Computed values

ordered CdTe$_{0.25}$Se$_{0.75}$ in No. 215, Te-on-Cd antisite defect
functional: r2SCAN+rVV10 with HSE06 band edges
(2+/+) charge transition level above the VBM: 0.34 eV
(2+/+) charge transition level below the CBM: 1.06 eV
(+/0) charge transition level above the VBM: 0.61 eV
(+/0) charge transition level below the CBM: 0.79 eV